Computed values

- gallium mononitride, Na$_{\mathrm{Ga}}$ center: r2SCAN meta-GGA (remark: this charge state isn't settled) distance from the Na atom to its nearest neighbour, N (charge +1) 2.20 Å, displacement of the Na atom from the lattice site (charge +1) 0.02 Å, distance from the Na atom to its nearest neighbour, N (charge 0) 2.19 Å, displacement of the Na atom from the lattice site (charge 0) 0.05 Å
- H-terminated Si(100)-(2×1) (one H per dimer atom), etch step (*Si)2(*SiH)SiF + HF(g) → (*Si)2SiF2 + *SiH2 (HF breaking the Si-Si dimer bond; doped with As; As in place of a subsurface Si, two bonds from the site), 1.18 nm² supercell: HSE06-D3(BJ)//r²SCAN+rVV10 (remark: r2SCAN+rVV10 missed its lab check on barriers; a state is metallic, and so sensitive to the k-mesh; for very heavy doping, and the dopant's effect is uncertain by about 0.1 eV; its electronic state is in doubt) activation barrier (from the adsorbed state) 1.59 eV, transition-state energy (relative to the separated reactants) 1.26 eV, reverse barrier 2.50 eV
- monoclinic zirconium(IV) oxide (P2$_{1}$/c), Sb$_{\mathrm{Zr}}$ center, charge 0, spin 1/2, about C1 symmetry, nucleus: O with 3 Zr at 2.11 to 2.22 Å, 2.55 Å from the atom with the most spin: PBEsol on HSE06 geometries (remark: this charge is never the stable one; the sign means little, as η is near 1) quadrupole coupling eQVzz/h of ¹⁷O 0.48 MHz
- low-cristobalite SiO$_{2}$(101) (single-silanol coverage: 4.9 nm⁻²), band of the O-H stretch of hydrogen-bonded OH bonded to Si (the lower in wavenumber of 2 such; one mode per cell) at the reacting site after the step O-SiH2I* + H2O → O-SiH2(OH)* + HI (earlier: SiH2I2 binds at O-H and loses I as HI), 1.6 nm² supercell: rev-vdW-DF2 (remark: the product may have lower forms) mean length of the stretching bonds 0.993 Å
- IGZO (R3m), Au$_{\mathrm{Zn}}$ center: HSE06 hybrid DFT distance from the Au atom to its nearest neighbour, O (charge +2) 1.99 Å, displacement of the Au atom from the lattice site (charge +2) 0.32 Å, distance from the Au atom to its nearest neighbour, O (charge +1) 2.00 Å, displacement of the Au atom from the lattice site (charge +1) 0.42 Å, distance from the Au atom to its nearest neighbour, O (charge 0) 2.07 Å, displacement of the Au atom from the lattice site (charge 0) 0.09 Å
- antipolar orthorhombic (Pbca) Hf0.5Zr0.5O2 with La on 3.12% of the cation sites and Ta on 3.12% of the cation sites, stress-free, one quasi-random Hf15Zr15LaTaO64 cell: DFT-LDA (remark: not checked against measurements) energy relative to the polar Pca21 phase -16.7 meV per formula unit
- gas-phase reaction Ga(dmp)3 → Ga(dmp)2 + dmp, dmp: 3-dimethylaminopropyl: ωB97M(2)//PBE0-D3(BJ) (remark: not checked against measurements) bond dissociation enthalpy at 298 K 317.7 kJ/mol
- hydroxylated α-Al2O3(0001), with 15.3 bridging OH per nm², Al atom (in C2H6Al; bonded to 2 C, and to 2 O of the surface) of the adsorbed product of the step O-SiMe3* + Al2Me6 → O-Al2Me5* + SiMe4 (earlier: SiMe3(NMe2) binds at O-H and loses NMe2 as HNMe2), coverage 0.73 per nm²: HSE06 ΔSCF on r²SCAN+rVV10 geometries (remark: its lab check passed, but had no case like this; the product may have lower forms) core-level Al 2p3/2 binding-energy shift (relative to the substrate's own line) -0.10 eV
- freestanding (110) film of cubic-phase CeO$_{2}$ (fluorite, space group Fm-3m) with a thickness of 4 cation layers, no adsorbates: HSE06 on r²SCAN+rVV10 geometries (remark: not checked against measurements; the k-mesh can miss a band edge) electron affinity (from the bulk band edge, mean of both faces) 2.65 eV
- bare Mo(110), Cl atom (in Cl4Mo; bonded to Mo, and to Mo of the surface; one of 2 alike) of the adsorbed product of the step MoCl5 → MoCl4* + Cl*, coverage 0.89 per nm²: RPBE ΔSCF on r²SCAN+rVV10 geometries (remark: not checked against measurements; the product may have lower forms) core-level Cl 2p3/2 binding-energy shift (relative to Cl bonded to H in gaseous HCl, after adding the adsorbate-free surface's work function) -4.02 eV
- Cu(111) under 3% of biaxial compression: RPBE work function 4.65 eV
- B20 CoSi(001) / 4 atomic planes of rock-salt TiN(001) / B20 CoSi(001) junction, layers named in order from the bottom, domain matching 1:2:1 in surface cells, strain within 2.4%, close-packed rows offset in azimuth by 23° then 23° relative to the preceding layer: r²SCAN + Landauer transport (remark: this method missed its lab check on sharp joins of pure metals; an idealized interface; sensitive to the cell, as the crystal has few channels) specific resistance of one spin channel alone (spin up) 1120 fΩ m², specific resistance of one spin channel alone (spin down) 742 fΩ m²
- gas-phase dissociative ionization e⁻ + PH(NMe2) → PH⁺ + NMe2 + 2 e⁻: B2GP-PLYP-D3(BJ)//ωB97X-D3(BJ) (remark: not checked against measurements) thermochemical threshold energy at 0 K 12.97 eV
- 5-atom Pt cluster on the bare m-HfO$_{2}$(-111) surface, most favorable adsorption geometry found, cluster unreacted with the surface: rev-vdW-DF2 (remark: the same calculation in r2SCAN+rVV10 missed its lab check; the program warned about an electronic state) binding energy per atom against free atoms (positive if bound) 4.34 eV
- gas-phase ion-pair dissociation e⁻ + SiHClBr$_{2}$ → SiClBr$_{2}$⁺ + H⁻ + e⁻: CCSD(T)//ωB97X-D3(BJ) (remark: not checked against measurements) thermochemical threshold energy at 0 K 10.75 eV
- organosilicate glass (SiCOH) with CH3/Si = 1 (Si$_{22}$C$_{22}$O$_{33}$H$_{66}$ model), reaction Si-CH3 + H2 → Si-H + CH4 of one molecule with one Si-CH3 bond, final state, single site selected for low E$_{TS}$, initially d(Si–C) = 1.85 Å, attacked Si bonded to 2 O + 2 C, leaving C to 3 H + 1 Si at θ = 111°, 111°, 113° from this bond: r²SCAN+rVV10 (remark: the glass is a bond-switching model) distance from the attacked Si to the molecule's attacking H 1.48 Å
- wurtzite AlN, (0001) film at -3% biaxial strain, lowest unconstrained path found for polarization reversal in 48 formula units: DFT (PBEsol) (remark: not checked against measurements) switching barrier 108.6 meV per formula unit
- amorphous mixed oxide of indium, gallium and zinc in the atomic proportions 5:1:3, O atom (bonded to 3 In and 1 Zn; 2.51 Å from the defect) at interstitial H (charge -1; as a hydroxyl; nearest metals Zn at 2.5 Å, Zn at 2.6 Å, Zn at 2.6 Å, In at 2.9 Å and In at 2.9 Å): r2SCAN meta-GGA (remark: such values missed their lab check; a learned potential made the glass; metals trap two of the electrons, and in HSE06 such forms are almost never as stable as charge +1; includes a lasting rearrangement of the glass) quadrupole coupling C_Q of ¹⁷O 1.82 MHz, field-gradient asymmetry η 0.42
- zinc-blende GeSi (F-43m), P$_{\mathrm{Si}}$ center, ordered host, 1×10²⁰ defects per cm³ in charge state +1, excluding free-carrier scattering: PBEsol (partly with r²SCAN force constants) + T-matrix and Boltzmann transport (remark: the same calculation in r2SCAN missed its lab check on dopants that give free carriers; the real, disordered material conducts heat much less well) mean phonon-defect scattering rate (0.5 THz) 0.00037 ns⁻¹, mean phonon-defect scattering rate (1 THz) 0.0092 ns⁻¹, mean phonon-defect scattering rate (1.5 THz) 0.076 ns⁻¹, mean phonon-defect scattering rate (2 THz) 0.53 ns⁻¹, mean phonon-defect scattering rate (3 THz) 14 ns⁻¹, mean phonon-defect scattering rate (4 THz) 4.3 ns⁻¹
- a-Si:H (10% H, H$_{12}$Si$_{108}$ cell), reaction Si-H + HF → Si-F + H2 of one molecule with one Si-H bond, at one 1.5 Å bond picked as typical, with the attacked Si bonded to H at 1.50, Si at 2.35, Si at 2.36 and Si at 2.36 Å, and the leaving H to 1 Si, before the molecule comes: r²SCAN+rVV10 (remark: a learned potential made the glass) Bader charge of the attacked Si 0.68 e, Bader charge of the leaving H -0.63 e
- the gas-phase reaction Zr(NMe2)2(OiPr)2 → Zr(NMe2)(OiPr)2 + NMe2: a collision-limit estimate on r²SCAN-D4//PBE0-D3(BJ) (remark: not checked against measurements) log10 of an upper bound on the high-pressure rate constant in s⁻¹ (200 °C) -16.9, log10 of an upper bound on the high-pressure rate constant in s⁻¹ (300 °C) -10.5, log10 of an upper bound on the high-pressure rate constant in s⁻¹ (400 °C) -6.0
- platinum (Fm-3m), unsupported (100) film with a thickness of 0.78 nm, made, 4 monolayers: r²SCAN on rescaled PBEsol geometries (remark: this method missed its lab check on elements' work functions) work function 5.72 eV
- layer-ordered Ce-doped m-HfO$_{2}$ (P21/c, 12.5% of cations, consecutive cation planes filled in turn normal to the polar phase's a direction), no external stress, supercell composition Hf$_{28}$Ce$_{4}$O$_{64}$: DFT (PBEsol) (remark: not checked against measurements) energy relative to the polar Pca21 phase -40.6 meV per formula unit
- magnesium monoxide, Al$_{\mathrm{Mg}}$ center, +1 charge state, 1 × 10²⁰ defects per cm³, excluding phonon scattering by free carriers: HSE06 (partly with r²SCAN force constants) + T-matrix and Boltzmann transport (remark: the same calculation in r2SCAN missed its lab check on dopants that give free carriers; the defect's scattering is probably a little low) mean phonon-defect scattering rate (2 THz) 0.072 ns⁻¹, mean phonon-defect scattering rate (3 THz) 0.36 ns⁻¹, mean phonon-defect scattering rate (4 THz) 1.2 ns⁻¹, mean phonon-defect scattering rate (6 THz) 16 ns⁻¹, mean phonon-defect scattering rate (8 THz) 69 ns⁻¹, mean phonon-defect scattering rate (12 THz) 69 ns⁻¹